| crystal | case | theory | remark | result |
|---|---|---|---|---|
| Si(NHSiH<sub>3</sub>)(OSiH<sub>3</sub>)(OH)-NHSiH<sub>3</sub> + OH⁻ reaction in water (Si–N cleavage, silicon oxynitride cluster model) | 3 further explicit waters, etchant at 1 mol/L, associative path | ωB97M-V/C-PCM//B3LYP-D4 | this method missed its lab check | ΔG(separated reactants → reactant complex) at 25 °C -1.7 kJ/mol; free energy of the Si–O bond-forming transition state TS1 relative to the isolated reactants at 25 °C 35.3 kJ/mol; G(first intermediate, adduct) − G(separated reactants) at 25 °C 0.5 kJ/mol; Gibbs free energy of the second transition state (H transfer) relative to the separated reactants at 25 °C 34.4 kJ/mol; Gibbs energy ΔG of the 2nd intermediate (addition complex) relative to the infinitely separated reactants at 25 °C 28.7 kJ/mol; Gibbs free energy change from the separated reactants to the product complex at 25 °C -38.4 kJ/mol |
| reaction of HF<sub>2</sub>⁻ with GeH(GeH<sub>3</sub>)<sub>2</sub>-H (a germanium cluster model) in water that breaks the Ge–H bond | 1 further explicit water, etchant at 1 mol/L, direct path with no adduct | ωB97M-V/C-PCM//B3LYP-D4 | this method missed its lab check; with so few waters the separated reactants lie too high, so the etchant seems too reactive | ΔG(separated reactants → reactant complex) at 25 °C 40.3 kJ/mol; Gibbs free energy of activation for Ge–F bond formation, Ge–H bond cleavage and H transfer at 25 °C relative to the separated reactants 140.4 kJ/mol; Gibbs free energy change from the separated reactants to the product complex at 25 °C 23.4 kJ/mol |
| aqueous cleavage of the Si-N bond of Si(NHSiH3)2F-NHSiH3 (a cluster model of silicon nitride) by NH2OH (by its O) | 3 further explicit waters, etchant at 1 mol/L, associative path | ωB97M-V/SMD//B3LYP-D4 | this method missed its lab check | ΔG(separated reactants → reactant complex) at 25 °C 28.9 kJ/mol; free energy of the Si–O bond-forming transition state TS1 relative to the isolated reactants at 25 °C 45.3 kJ/mol; G(first intermediate, adduct) − G(separated reactants) at 25 °C 22.0 kJ/mol; Gibbs free energy of the second transition state (H transfer) relative to the separated reactants at 25 °C 69.9 kJ/mol; Gibbs energy ΔG of the 2nd intermediate (addition complex) relative to the infinitely separated reactants at 25 °C 29.0 kJ/mol; ΔG(INT3, adduct) vs. separated reactants at 25 °C 23.6 kJ/mol |
| reaction of the SiGe model cluster GeH<sub>2</sub>(SiH<sub>3</sub>)-SiH<sub>3</sub> with two molecules of HF in water that breaks the Ge–Si bond | 3 further explicit waters, etchant at 1 mol/L, its parts already together, direct path with no adduct | r²SCAN-D4/SMD//B3LYP-D4 | this method missed its lab check | ΔG(separated reactants → reactant complex) at 25 °C 30.1 kJ/mol; Gibbs free energy of the transition state (Ge–F formation, Ge–Si cleavage, 4 H transfers) relative to the separated reactants at 25 °C 171.8 kJ/mol; Gibbs free energy change from the separated reactants to the product complex at 25 °C 31.3 kJ/mol |
| splitting of the B–O bond of B(OH)<sub>2</sub>-OSi(OH)<sub>3</sub> (a molecular model of borosilicate glass) on reaction with NH<sub>3</sub> in water | 3 further explicit waters, etchant at 1 mol/L, associative path | PBE0-D3(BJ)/SMD//B3LYP-D4 | this method missed its lab check | ΔG(separated reactants → reactant complex) at 25 °C 13.8 kJ/mol; free energy of the B–N bond-forming transition state TS1 relative to the isolated reactants at 25 °C 40.5 kJ/mol; G(first intermediate, adduct) − G(separated reactants) at 25 °C 3.5 kJ/mol; ΔG‡ of TS2 (3 H transfers) measured from the separated reactants at 25 °C 76.2 kJ/mol; Gibbs energy ΔG of the 2nd intermediate (addition complex) relative to the infinitely separated reactants at 25 °C 77.5 kJ/mol; Gibbs free energy of TS3 (B-O bond cleavage) relative to the separated reactants at 25 °C 90.9 kJ/mol |
| the aqueous cleavage of the Si-Si bond of Si(NH2)3-SiH3 (a cluster model of silicon-rich nitride) by HF | 3 further explicit waters, etchant at 1 mol/L, associative path | DLPNO-CCSD(T)/CBS//B3LYP-D4 plus ωB97M-V/SMD solvation | this method missed its lab check | ΔG(separated reactants → reactant complex) at 25 °C 9.7 kJ/mol; free energy of the Si–O bond-forming transition state TS1 relative to the isolated reactants at 25 °C 29.5 kJ/mol; G(first intermediate, adduct) − G(separated reactants) at 25 °C 4.5 kJ/mol; ΔG‡ of TS2 (2 H transfers) measured from the separated reactants at 25 °C 26.0 kJ/mol; Gibbs energy ΔG of the 2nd intermediate (addition complex) relative to the infinitely separated reactants at 25 °C -4.9 kJ/mol; ΔG‡ of TS3 (step with 2 H transfers) with respect to the separated reactants at 25 °C 13.1 kJ/mol |
| aqueous cleavage of the Si-O bond of Si(OH)2-O in the ring Si(OH)2O(Si(OH)2O)2 (a cluster model of strained SiO2) by water | 3 further explicit waters, in pure water, associative path | PBE0-D3(BJ)/SMD//B3LYP-D4 | this method missed its lab check | ΔG(separated reactants → reactant complex) at 25 °C -8.7 kJ/mol; ΔG of the adduct intermediate with respect to the separate reactants at 25 °C 67.2 kJ/mol; Gibbs free energy of TS2 (Si–O bond cleavage with H transfer) relative to the separated reactants at 25 °C 77.8 kJ/mol; Gibbs free energy change from the separated reactants to the product complex at 25 °C 1.2 kJ/mol |
| cleavage of the Si–O bond by aqueous NH<sub>2</sub>O⁻ in the SiF<sub>3</sub>-OSiH<sub>3</sub> cluster model of SiO<sub>2</sub> | 3 further explicit waters, etchant at 1 mol/L, associative path | LC-ωPBE-D3(BJ)/SMD//B3LYP-D4 | this method missed its lab check | ΔG(separated reactants → reactant complex) at 25 °C 48.1 kJ/mol; G(first intermediate, adduct) − G(separated reactants) at 25 °C -48.3 kJ/mol; G(TS2) − G(separated reactants) for the Si–O bond-forming and H-transfer step at 25 °C -27.1 kJ/mol; Gibbs energy ΔG of the 2nd intermediate (addition complex) relative to the infinitely separated reactants at 25 °C -89.6 kJ/mol; Gibbs free energy of TS3 (Si-N bond cleavage) relative to the separated reactants at 25 °C -53.1 kJ/mol; ΔG(INT3, adduct) vs. separated reactants at 25 °C -84.6 kJ/mol |
| the aqueous cleavage of the Si-F bond of Si(SiH3)3-F (a cluster model of silicon after a halogen's etch) by acid hydrolysis with H3O⁺ | no further explicit waters, etchant at 1 mol/L, direct path with no adduct | ωB97M-V/SMD//B3LYP-D4 | this method missed its lab check; with so few waters the separated reactants lie too high, so the etchant seems too reactive | ΔG(separated reactants → reactant complex) at 25 °C 21.2 kJ/mol; relative free energy of the TS (Si-O formation, Si-F cleavage and H transfer, separated reactants = 0, 25 °C) 182.3 kJ/mol; Gibbs free energy change from the separated reactants to the product complex at 25 °C 69.7 kJ/mol |
| aqueous oxidation of the Si-H bond of SiH(SiH3)2-H (a cluster model of silicon) by H2O2 with NH3 | 3 further explicit waters, etchant at 1 mol/L, its parts already together, multistep oxidation | ωB97M-V/SMD//B3LYP-D4 | this method missed its lab check | ΔG(separated reactants → reactant complex) at 25 °C 27.0 kJ/mol; free energy of the Si–O bond-forming transition state TS1 relative to the isolated reactants at 25 °C 60.5 kJ/mol; ΔG of the adduct intermediate with respect to the separate reactants at 25 °C 55.0 kJ/mol; relative free energy ΔG of transition state 2 (H–O formation with rupture of Si–H and O–O) at 25 °C with the separated reactants taken as zero 112.9 kJ/mol; Gibbs free energy change from the separated reactants to the product complex at 25 °C -378.5 kJ/mol |
| Zr–O bond cleavage by F⁻ in the zirconium silicate cluster model Zr(OH)<sub>3</sub>-OSi(OH)<sub>3</sub> in aqueous solution | 3 further explicit waters, etchant at 1 mol/L, a path on which the metal first binds the new group | ωB97M-V/SMD//B3LYP-D4 | this method missed its lab check; includes the metal's uptake of water; the metal may hold too few waters; forms with a further bridge, which can be much lower, were left out | ΔG(separated reactants → reactant complex) at 25 °C -40.2 kJ/mol; free energy of the Zr–F bond-forming transition state TS1 relative to the isolated reactants at 25 °C 2.1 kJ/mol; free-energy difference at 25 °C (first intermediate, with the bond intact and a non-water entering group attached to the metal, minus separated reactants) -62.1 kJ/mol; ΔG‡ of TS2 (2 H transfers) measured from the separated reactants at 25 °C -20.5 kJ/mol; ΔG(separated reactants → Int2) at 25 °C, with the bond still intact and a new ligand other than water on the metal -33.2 kJ/mol; Gibbs free energy of TS3 (Zr-O bond cleavage) relative to the separated reactants at 25 °C -11.4 kJ/mol |
| rupture of the Si–Ge bond of SiH<sub>2</sub>(GeH<sub>3</sub>)-GeH<sub>3</sub> (a molecular model of SiGe) on water attack assisted by 1,2-diaminoethane in aqueous medium | 3 further explicit waters, etchant at 1 mol/L, associative path | ωB97M-V/SMD//B3LYP-D4 | this method missed its lab check | ΔG(separated reactants → reactant complex) at 25 °C 22.7 kJ/mol; free energy of the Si–O bond-forming transition state TS1 relative to the isolated reactants at 25 °C 69.5 kJ/mol; G(first intermediate, adduct) − G(separated reactants) at 25 °C 44.5 kJ/mol; Gibbs free energy change at 25 °C from the separated reactants to the second intermediate, with the bond broken and a new group bonded to the central atom 35.2 kJ/mol; ΔG(TS3, H transfer) vs. separated reactants at 25 °C 47.0 kJ/mol; Gibbs free energy change from the separated reactants to the product complex at 25 °C -32.5 kJ/mol |
| Si-H cleavage reaction between the OH⁻ anion and SiGeSn in aqueous media (cluster model: Si(SiH<sub>3</sub>)(SnH<sub>3</sub>)(OH)-H) | 3 further explicit waters, etchant at 1 mol/L, associative path | ωB97M-V/SMD//B3LYP-D4 | this method missed its lab check | ΔG(separated reactants → reactant complex) at 25 °C -17.6 kJ/mol; free energy of the Si–O bond-forming transition state TS1 relative to the isolated reactants at 25 °C 33.1 kJ/mol; G(first intermediate, adduct) − G(separated reactants) at 25 °C 10.4 kJ/mol; relative free energy of TS2 at 25 °C (Si-H cleavage, separated reactants taken as zero) 37.7 kJ/mol; Gibbs free energy change at 25 °C from the separated reactants to the second intermediate, with the bond broken and a new group bonded to the central atom 21.3 kJ/mol; Gibbs free energy change from the separated reactants to the product complex at 25 °C -84.1 kJ/mol |
| Hf(OH)<sub>3</sub>–OHf(OH)<sub>3</sub> + H<sub>3</sub>O⁺(aq) (Hf–O acid hydrolysis, HfO<sub>2</sub> cluster model) | 1 further explicit water, etchant at 1 mol/L, hydrolysis | r²SCAN-D4/SMD//B3LYP-D4 | this method missed its lab check; includes the metal's uptake of water; the metal may hold too few waters; with so few waters the separated reactants lie too high, so the etchant seems too reactive; forms with a further bridge, which can be much lower, were left out | ΔG(separated reactants → reactant complex) at 25 °C -77.6 kJ/mol; G(TS) − ΣG(isolated reactants) for Hf–O bond cleavage at 25 °C -21.7 kJ/mol; Gibbs free energy change from the separated reactants to the product complex at 25 °C -25.7 kJ/mol |
| the aqueous cleavage of the Si-O bond of SiF2-O in the ring SiF2O(SiH2O) (a cluster model of strained SiO2) by F⁻ | 3 further explicit waters, etchant at 1 mol/L, associative path | PBE0-D3(BJ)/SMD//B3LYP-D4 | this method missed its lab check | ΔG(separated reactants → reactant complex) at 25 °C 39.9 kJ/mol; ΔG of the adduct intermediate with respect to the separate reactants at 25 °C -68.0 kJ/mol; relative free energy of TS2 at 25 °C (Si-O cleavage, separated reactants taken as zero) -51.1 kJ/mol; Gibbs free energy change from the separated reactants to the product complex at 25 °C -130.5 kJ/mol |
| aqueous oxidation of the Ge-Ge bond of GeH2(GeH3)-GeH3 (a cluster model of germanium) by H2O2 with HF | 3 further explicit waters, etchant at 1 mol/L, its parts already together, one-step oxidation | ωB97M-V/SMD//B3LYP-D4 | this method missed its lab check | ΔG(separated reactants → reactant complex) at 25 °C 20.7 kJ/mol; Gibbs free energy change from the separated reactants to the product complex at 25 °C -335.5 kJ/mol |
| the aqueous oxidation of the Si-H bond of Si(SiH3)(OH)2-H (a cluster model of silicon) by H2O2 | 3 further explicit waters, etchant at 1 mol/L, multistep oxidation | ωB97M-V/SMD//B3LYP-D4 | this method missed its lab check | ΔG(separated reactants → reactant complex) at 25 °C 21.4 kJ/mol; ΔG of the adduct intermediate with respect to the separate reactants at 25 °C 75.9 kJ/mol; TS2 free energy relative to the sum of the isolated reactants (H-O forms as Si-H and O-O break with H transfer, T = 25 °C) 122.9 kJ/mol; Gibbs free energy change from the separated reactants to the product complex at 25 °C -435.0 kJ/mol |
| Si-O cleavage by aqueous HO<sub>2</sub>⁻ (O-O bond preserved) in a Si(OSiH<sub>3</sub>)(OH)<sub>2</sub>-OSiH<sub>3</sub> cluster representing SiO<sub>2</sub> | 3 further explicit waters, etchant at 1 mol/L, associative path | r²SCAN-D4/SMD//B3LYP-D4 | this method missed its lab check | ΔG(separated reactants → reactant complex) at 25 °C -22.8 kJ/mol; free energy of the Si–O bond-forming transition state TS1 relative to the isolated reactants at 25 °C 22.0 kJ/mol; ΔG of the adduct intermediate with respect to the separate reactants at 25 °C -0.9 kJ/mol; relative free energy of TS2 at 25 °C (Si-O cleavage, separated reactants taken as zero) 44.0 kJ/mol; Gibbs free energy change from the separated reactants to the product complex at 25 °C -3.6 kJ/mol |
| oxidation of the Si-Si linkage in Si(SiH<sub>3</sub>)F<sub>2</sub>-SiH<sub>3</sub> (a molecular model of silicon) in aqueous media with H<sub>2</sub>O<sub>2</sub> as the oxidant | 3 further explicit waters, etchant at 1 mol/L, multistep oxidation | PBE0-D3(BJ)/SMD//B3LYP-D4 | this method missed its lab check | ΔG(separated reactants → reactant complex) at 25 °C 26.9 kJ/mol; Gibbs energy of activation for TS1 measured from the separated reactants (Si-O formation and H transfer, 25 °C) 37.4 kJ/mol; ΔG of the adduct intermediate with respect to the separate reactants at 25 °C 37.5 kJ/mol; relative Gibbs energy of TS2 at 25 °C (forming Si-O, breaking Si-Si and O-O, transferring H, separated reactants = 0) 53.1 kJ/mol; Gibbs free energy change from the separated reactants to the product complex at 25 °C -499.1 kJ/mol |
| aqueous cleavage of the Si-O bond of C6H18O3Si3 (SMILES C[Si]1(C)O[Si](C)(C)[O:2][Si:1](C)(C)O1, between its mapped atoms) by acid hydrolysis with H3O⁺ | 3 further explicit waters, etchant at 1 mol/L, associative path | PBE0-D3(BJ)/SMD//B3LYP-D4 | this method missed its lab check; probably too high, as the hydronium must stay beside the bond | ΔG(separated reactants → reactant complex) at 25 °C 27.1 kJ/mol; Gibbs energy of activation for TS1 measured from the separated reactants (Si-O formation and H transfer, 25 °C) 93.7 kJ/mol; G(first intermediate, adduct) − G(separated reactants) at 25 °C 87.6 kJ/mol; Gibbs energy ΔG of the 2nd intermediate (addition complex) relative to the infinitely separated reactants at 25 °C 85.9 kJ/mol; Gibbs free energy of TS2 (Si–O bond cleavage with H transfer) relative to the separated reactants at 25 °C 89.2 kJ/mol; Gibbs free energy change from the separated reactants to the product complex at 25 °C 38.5 kJ/mol |
| aqueous cleavage of the Si-F bond of Si(OSiH3)(OH)2-F (a cluster model of fluorinated SiO2) by water | 3 further explicit waters, in pure water, associative path | r²SCAN-D4/SMD//B3LYP-D4 | this method missed its lab check | ΔG(separated reactants → reactant complex) at 25 °C 3.1 kJ/mol; free energy of the Si–O bond-forming transition state TS1 relative to the isolated reactants at 25 °C 34.1 kJ/mol; G(first intermediate, adduct) − G(separated reactants) at 25 °C 24.9 kJ/mol; Gibbs free energy of the second transition state (H transfer) relative to the separated reactants at 25 °C 36.0 kJ/mol; Gibbs energy ΔG of the 2nd intermediate (addition complex) relative to the infinitely separated reactants at 25 °C 35.2 kJ/mol; Gibbs free energy of TS3 (Si-F bond cleavage) relative to the separated reactants at 25 °C 62.3 kJ/mol |
| Si–Si bond cleavage in the silicon cluster model SiH<sub>3</sub>-SiH<sub>3</sub> by NH<sub>3</sub> in water | 3 further explicit waters, etchant at 1 mol/L, direct path with no adduct | LC-ωPBE-D3(BJ)/SMD//B3LYP-D4 | this method missed its lab check | ΔG(separated reactants → reactant complex) at 25 °C 28.3 kJ/mol; Gibbs free energy change from the separated reactants to the bond-cleaved intermediate bearing a new group on the central atom at 25 °C 144.9 kJ/mol; ΔG‡ of TS2 (2 H transfers) measured from the separated reactants at 25 °C 153.0 kJ/mol; Gibbs free energy change from the separated reactants to the product complex at 25 °C -31.9 kJ/mol |
| cleavage of the Ga–P bond by aqueous OH⁻ in the Ga(OH)<sub>2</sub>(H<sub>2</sub>O)-PH<sub>2</sub> cluster model of GaP | 3 further explicit waters, etchant at 1 mol/L, hydrolysis | r²SCAN-D4/SMD//B3LYP-D4 | this method missed its lab check; includes the metal's uptake of water; the metal may hold too few waters | ΔG(separated reactants → reactant complex) at 25 °C -57.6 kJ/mol; Gibbs free energy of the first transition state (Ga-O bond formation and Ga-P bond cleavage) relative to the separated reactants at 25 °C 29.8 kJ/mol; Gibbs energy of the intermediate relative to the separated reactants (with the bond broken and no new group other than water on the metal, 25 °C) 9.6 kJ/mol; Gibbs free energy change from the separated reactants to the product complex at 25 °C -60.6 kJ/mol |
| splitting of the Ge–H bond in Ge(GeH<sub>3</sub>)<sub>3</sub>–H (a cluster mimicking Ge) on reaction with HF under aqueous conditions | 3 further explicit waters, etchant at 1 mol/L, direct path with no adduct | LC-ωPBE-D3(BJ)/SMD//B3LYP-D4 | this method missed its lab check | ΔG(separated reactants → reactant complex) at 25 °C 23.2 kJ/mol; Gibbs free energy of activation for Ge–F bond formation, Ge–H bond cleavage and H transfer at 25 °C relative to the separated reactants 150.2 kJ/mol; Gibbs free energy change from the separated reactants to the product complex at 25 °C 28.1 kJ/mol |